Computed values

Q: What does HSE06 hybrid DFT give for a vacant In site complexed with a Mo atom occupying an In lattice site (VIn–MoIn) in bixbyite In₂O₃ (space group Ia3̄, No. 206) (charge +1, spin 1/2, on the In site with 6 O at a mean 2.18 Å and the In site with 6 O at a mean 2.19 Å, about C1 symmetry, nucleus: In with 6 O at 2.13 to 2.22 Å, 4.16 Å from the atom with the most spin) (remark: this charge is never the stable one; the isotropic part lacks core polarization)?
A: The A(¹¹⁵In) principal value (smallest in magnitude) is -16.2 MHz, the principal ¹¹⁵In hyperfine coupling constant of intermediate magnitude is -18.2 MHz and the ¹¹⁵In hyperfine A-tensor eigenvalue with the largest absolute value is -18.4 MHz.

Q: What does HSE06 hybrid DFT give for an In-on-P antisite defect (InP) in zinc-blende InP (space group F4̄3m, No. 216) (charge +2, spin 1, about C3v symmetry, nucleus: In with 4 P at 2.55 to 2.59 Å, 6.3 Å from the atom with the most spin, mean of 3 alike) (remark: the ground state is unsure; the isotropic part lacks core polarization)?
A: The A(¹¹⁵In) principal value (smallest in magnitude) is 15.7 MHz, the principal ¹¹⁵In hyperfine coupling constant of intermediate magnitude is 16.2 MHz and the ¹¹⁵In hyperfine A-tensor eigenvalue with the largest absolute value is 25.1 MHz.